Calculated properties

* Ba2TiTaO6 (space group P4/mmm), -1.5% biaxial strain in the (001) plane: DFT (PBE) lattice strain perpendicular to the (001) planes 1.051 %
* Ba2TiSnO6 (space group No. 99), ε_biax = +0.5% in the (001) plane: DFT (PBE) lattice strain perpendicular to the (001) planes -0.444 %
* B3Al2Sb5 (space group No. 119), ε_biax = +0.5% in the (001) plane: DFT (PBE) lattice strain perpendicular to the (001) planes -0.347 %
* MnS (space group No. 119), ε_biax = -1.5% in the (001) plane: DFT (PBE) lattice strain perpendicular to the (001) planes 2.059 %
* CuAu-ordered Ga2AsP (space group No. 115), ε_biax = -4.5% in the (001) plane: DFT (PBEsol) lattice strain perpendicular to the (001) planes 3.927 %
* Be12V (space group No. 139), ε_biax = -0.5% in the (001) plane: DFT (PBEsol) lattice strain perpendicular to the (001) planes 0.167 %
* LaIrGe3 (space group No. 107), ε_biax = -1% in the (001) plane: r2SCAN meta-GGA lattice strain perpendicular to the (001) planes 0.836 %
* Sc4InN5 (space group No. 139), ε_biax = +0.75% in the (001) plane: DFT (PBE) lattice strain perpendicular to the (001) planes -0.505 %
* SrAg2Si2 (space group No. 139), ε_biax = -1% in the (001) plane: DFT (PBEsol) lattice strain perpendicular to the (001) planes 0.881 %
* Cu2ZnSnS4 (space group No. 82), ε_biax = +0.8% in the (001) plane: DFT (PBEsol) lattice strain perpendicular to the (001) planes -1.032 %
* W2TeO9 (space group P4/mmm), +1% biaxial strain in the (001) plane: r2SCAN meta-GGA lattice strain perpendicular to the (001) planes -0.113 %
* GeSiO4 (space group No. 113), ε_biax = -1% in the (001) plane: DFT (PBEsol) lattice strain perpendicular to the (001) planes 0.595 %
* MgZn3O4 (space group No. 121), ε_biax = +1.5% in the (001) plane: DFT (PBEsol) lattice strain perpendicular to the (001) planes -2.411 %
* ZrTaCoSi2 (space group No. 119), ε_biax = -2% in the (001) plane: DFT (PBE) lattice strain perpendicular to the (001) planes 1.773 %
* MoSiC2 (space group No. 115), ε_biax = +1% in the (001) plane: DFT (PBEsol) lattice strain perpendicular to the (001) planes -0.993 %
* chalcopyrite ZnGeP2, ε_biax = -2% in the (001) plane: r2SCAN meta-GGA lattice strain perpendicular to the (001) planes 1.775 %
* TiV4Si3 (space group No. 140), ε_biax = +2.4% in the (001) plane: r2SCAN meta-GGA lattice strain perpendicular to the (001) planes -1.356 %
* WSe3 (space group No. 127), ε_biax = -0.75% in the (001) plane: PBE+D3(BJ) lattice strain perpendicular to the (001) planes 0.313 %
* HfZrSi2O8 (space group No. 119), ε_biax = +1.6% in the (001) plane: DFT (PBE) lattice strain perpendicular to the (001) planes -0.944 %
* GaAl6Sb7 (space group No. 119), ε_biax = +0.5% in the (001) plane: DFT (PBEsol) lattice strain perpendicular to the (001) planes -0.501 %
* MgTi11Si8 (space group No. 83), ε_biax = +1.6% in the (001) plane: DFT (PBE) lattice strain perpendicular to the (001) planes -1.657 %
* Mn6InGaN2 (space group No. 123), ε_biax = -4.5% in the (001) plane: DFT (PBEsol) lattice strain perpendicular to the (001) planes 3.872 %
* SnSi4C5 (space group No. 119), ε_biax = +0.75% in the (001) plane: DFT (PBE) lattice strain perpendicular to the (001) planes -0.541 %
* ZnLa4HgSe8 (space group No. 82), ε_biax = -2% in the (001) plane: DFT (PBE) lattice strain perpendicular to the (001) planes 2.131 %